According to GW (G0W0@r2SCAN), the cesium potassium copper carbide CsK₂Cu₃C₆ (C2/m, #12) has a theoretical minimum direct band gap of 3.364 eV.
At the PET-OMat-S (machine-learned potential) level, GeBi₂Se₄ (R3̄m, #166) shows a min. optical phonon freq. at Γ (imag. as negative) of 23.74 cm⁻¹.